Simulation summary

crystal & symmetry & system & functional & remark & result \\
\hline
gaseous Ga(OH) & - & name: hydroxogallium & ωB97M-V//ωB97X-D3(BJ) & - & E(cation//cation) − E(cation//neutral) -0.08 eV \\
substitutional C at the Co site 1.9 Å below the Co/Si-terminated CoSi$_2$(110) surface & - & - & rev-vdW-DF2 & - & height of the carbon atom over the uppermost atoms of the pristine surface -2.11 Å; C off-centering distance 0.40 Å; shortest d(C–Si) 2.02 Å; C Bader charge -2.27 e; maximum host-atom displacement Δr$_{max}$ 0.50 Å \\
intermetallic Al$_4$Ca & I4/mmm, tetragonal & off-center C_Al, the 4e Al site & r2SCAN + defect scattering theory & not checked against measurements; a host atom left its site as it relaxed; may depend on the cell's size & Tr(Δρ$_0$)/(3c) (c → 0) 60.0 μΩ cm per at.%; dρ_0,a/dc (c → 0) 34.7 μΩ cm per at.%; specific residual resistivity along the c axis (dilute limit) 111 μΩ cm per at.% \\
amorphous Si$_3$N$_4$ with surface densities of 4.3 NH$_2$ and 4.3 NH per nm² & - & reaction WF6 → WF5* + F* at a full inhibitor layer of acetic acid (bound by AcOH + NH2* → C2H3O2* + NH3; 4.3 per nm²), less one molecule per cell,, 1.16 nm² cell & optB88-vdW//r2SCAN+rVV10 & not checked against measurements; its edge-sharing tetrahedra may be unusually reactive; one patch of a glass that a learned potential made; the slab has a lower form & E$_{TS}$ relative to the separated reactants -0.09 eV; activation energy from the adsorbed state 0.64 eV; ΔE$_{TS}$, inhibited minus uninhibited surface, each at its best site 0.38 eV; reaction energy from the separated reactants to the adsorbed products -1.08 eV \\
dissociation of adsorbed Mo(NH$_2$)Br$_4$ into adsorbed Mo(NH$_2$)Br$_3$ and Br on Mo/N-terminated β-Mo$_2$N(001) & - & - & rev-vdW-DF2 & this method missed its lab check & forward activation barrier from the adsorbed reactant 0.11 eV \\
amorphous 1:3:2 indium-gallium-zinc oxide & - & O atom (bonded to 1 In, 1 Ga and 1 Zn; 3.84 Å from the defect) at interstitial H (charge -1; as H on metal; nearest metals In at 1.8 Å, Zn at 2.2 Å, Zn at 2.9 Å, Zn at 2.9 Å and Ga at 3.1 Å) & r²SCAN & not checked against measurements; a learned potential made the glass; usually not the lowest form at this charge; includes a lasting rearrangement of the glass; without the cell's charged background, about 0.2 eV higher per unit of positive charge; with the core hole its sign may differ & initial-state O 1s core-level shift (CLS) from the mean O binding energy in the defect-free film -0.10 eV; initial-state O 1s core-level binding energy shift relative to the same atom in the defect-free structure -0.04 eV \\
the aqueous cleavage of the Ge-O bond of Ge(OH)3-OGeH3 (a cluster model of GeO2) by HF with H3O⁺ & - & 3 further explicit waters, etchant at 1 mol/L, its parts already together, a second alternative to the lowest path found, associative path & r2SCAN-D4/SMD//B3LYP-D4 & this method missed its lab check & Gibbs free energy barrier at 25 °C (largest rise from the reactants or any preceding minimum) 32.9 kJ/mol \\
pair of neutral Fe and Os atoms in vacuum & - & lowest electronic state found, positive if the Os end is positive & scalar-relativistic r2SCAN & - & electric dipole moment at an internuclear distance of 0.7 Å -0.49 D; electric dipole moment at an internuclear distance of 0.8 Å -0.48 D; electric dipole moment at an internuclear distance of 0.9 Å -0.46 D; electric dipole moment at an internuclear distance of 1 Å -0.36 D; electric dipole moment at an internuclear distance of 1.1 Å -0.30 D; electric dipole moment at an internuclear distance of 1.2 Å -0.23 D \\
SiO$_2$(101) (α-cristobalite, 4.9 single silanols/nm²) & - & reaction O-AlEt2* + NH2 → O-AlEt(CH2CH2)* + NH3 (hydrogen abstraction by a radical; following O-H* + AlEt3 → O-AlEt2* + C2H6; the grafted Al is bonded to one O and one OH of the surface), 1.63 nm² cell & r2SCAN+rVV10 & no other adsorption site was searched & ZPE(adsorbed pre-reaction complex) − ZPE(separated reactants) 0.08 eV \\
gaseous Bi(SH)⁺ & - & doublet, cation of: (sulfanyl)bismuth & ωB97X-D3(BJ) & - & Bi–S separation 2.364 Å \\
gaseous InF3(NHMe2) & - & name: (dimethylamine)trifluoroindium & ωB97M-V//ωB97X-D3(BJ) & not checked against measurements & vertical ionisation energy (VIE) 11.69 eV; adiabatic IP (cation fragments into a weakly bound complex) 9.22 eV; adiabatic electron affinity 1.22 eV; anion VDE 2.49 eV \\
gaseous MoHF2⁻ & - & quintet, anion of: difluorohydridomolybdenum & B2GP-PLYP-D3(BJ)//ωB97X-D3(BJ) & - & ΔE$_{elec}$(triplet − quintet) 0.43 eV \\
HCOOH adsorbed on Ru(0001) precovered with 1.3 (EtCp) per nm² & - & 1.59 nm² cell & r2SCAN+rVV10//rev-vdW-DF2 & the same calculation in rev-vdW-DF2 missed its lab check on clean surfaces; the clean surface's cell may differ in width & change in E$_{ads}$ with respect to the pristine surface (positive = less strongly bound) 0.10 eV \\
pair of neutral Si and Ta atoms in vacuum & - & lowest electronic state found, relative to the separate atoms & scalar-relativistic PBE0 & not checked against measurements; lacks spin-orbit coupling, which matters here & interaction energy at a separation of 1.5 Å 11.37 eV; interaction energy at a separation of 1.6 Å 6.188 eV; interaction energy at a separation of 1.8 Å 0.270 eV; interaction energy at a separation of 2 Å -2.219 eV; interaction energy at a separation of 2.2 Å -2.908 eV \\
TaN(100) slab (cubic polymorph), initially bare, with O surface coverage of 2.6 atoms per square nanometre & - & 0.77 nm² cell & r2SCAN+rVV10 & a rebuilt layer, which a real surface needn't reach; r2SCAN+rVV10's magnetism here may be an artefact; the starting surface has a lower form & no. of broken back bonds (whole cell) 2 \\
tungsten (W) & Im$\bar{3}$m, cubic & vacancy (Vac$_{\mathrm{W}}$) & r²SCAN & this method missed its lab check on diffusion in compounds, but not in pure metals & energy of formation 3.62 eV \\